DFT results

When the SrRuO3(010)/AlGaAs2(001) [zincblende (100)] interface is calculated with r2SCAN+rVV10 (remark: this method failed a lab check: work of separation), the interfacial work of separation is 1.96 J/m2. When the CrN(100)/UO3(100) interface is calculated with r2SCAN+rVV10, the interfacial work of separation is 2.16 J/m2, the shortest interfacial contact distance is 1.93 Å and the interfacial dipole is -1.61 eV. When the TbAs(100)/SmSF(001) interface is calculated with r2SCAN+rVV10 (remark: this method failed a lab check: work of separation), the interfacial work of separation is 0.45 J/m2. When Pnma Cs2S(001) on P-3m1 CaMg2N2(10-11) is calculated with r2SCAN+rVV10, the interfacial work of separation is 0.39 J/m2, the shortest interfacial contact distance is 2.55 Å and the interfacial dipole is -1.23 eV. We ran r2SCAN+rVV10 on the tetragonal GeO2(110)/AlAs(110) interface and found that its interfacial work of separation is 0.88 J/m2, its shortest interfacial contact distance is 1.81 Å and its interfacial dipole is 1.74 eV. We ran r2SCAN+rVV10 on the CuAu3(110)/AlInN2(100) [wurtzite (11-20)] interface (remark: this method failed a lab check: work of separation) and found that its interfacial work of separation is 2.18 J/m2. We ran r2SCAN+rVV10 on the Pt(111)/Bi2Te2S(0001) interface (remark: this method failed a lab check: work of separation) and found that its interfacial work of separation is 1.38 J/m2. We ran r2SCAN+rVV10 on Pm-3m SmRh(110) on Fm-3m SrO(100) (remark: this method failed a lab check: work of separation) and found that its interfacial work of separation is 0.87 J/m2. When Pm-3m ThTe(100) on I-4 ZnGa2Se4(100) is calculated with r2SCAN+rVV10 (remark: this method failed a lab check: work of separation), the interfacial work of separation is 2.77 J/m2. When Cu(111) on TiO2(001) (anatase type) is calculated with r2SCAN+rVV10 (remark: this method failed a lab check: a work of adhesion's change between two substrates), the interfacial work of separation is 1.11 J/m2, the work of adhesion (lesser of the work of separation and twice the metal surface energy) is 1.11 J/m2 and the contact angle is 114 deg. When the ScSi(001)/LaB6(111) interface is calculated with r2SCAN+rVV10, the interfacial work of separation is 1.87 J/m2, the shortest interfacial contact distance is 2.02 Å and the CPD is -0.17 eV. When the Ti2C(111)/HfS2(0001) interface is calculated with r2SCAN+rVV10 (remark: this method failed a lab check: work of separation), the interfacial work of separation is 2.66 J/m2. When F-43m CdS(111)A on I222 Ag2BaSnS4(100) is calculated with r2SCAN+rVV10, the interfacial work of separation is 0.52 J/m2, the shortest interfacial contact distance is 2.10 Å and the interfacial dipole is -0.07 eV. We ran r2SCAN+rVV10 on P4/nmm BaZrN2(001) on P63/mmc BN(0001) and found that its interfacial work of separation is 0.39 J/m2, its shortest interfacial contact distance is 3.29 Å and its interfacial dipole is 0.12 eV. We ran r2SCAN+rVV10 on Cd(0001) on ThH2-type Pt2Si(112) and found that its interfacial work of separation is 1.76 J/m2, its work of adhesion (lesser of the work of separation and twice the metal surface energy) is 0.92 J/m2, its contact angle is 0 deg and its interface distance d_int is 2.44 Å. We ran r2SCAN+rVV10 on the ThGe(100)/Nb3B2(110) interface and found that its interfacial work of separation is 3.13 J/m2, its shortest interfacial contact distance is 2.41 Å and its CPD is -0.88 eV.